Task: estimate the PBEsol result for the (001) surface of TaMo2 in Cmcm, #63 (thickness t = 6.7 Å).
Answer: workfunction 4.73 eV

Q: What does r²SCAN+rVV10 give for the (010) surface of Ni5CuAl6 in Cmmm, #65 (thickness t = 18.3 Å) (remark: doubtful: it includes the strain energy of another functional's geometry)?
A: The surface energy per unit area is 2.02 J/m².

Q: What does PBEsol give for LiInO2 (lithium indium oxide) in R-3m, #166?
A: The a-axis length is 3.176 Å, the lattice constant c is 14.96 Å, the mass density is 5.865 g/cm^3, the mean distance to the closest neighbouring atom is 2.206 Å and the average distance from In to its 6 nearest neighbors is 2.194 Å.

Q: What does HSE06@PBE give for the (001) surface of SiGe in C2/c, #15 (hydrogen-terminated film, 5.6 Å thick)?
A: The VBM depth below vacuum is 5.69 eV.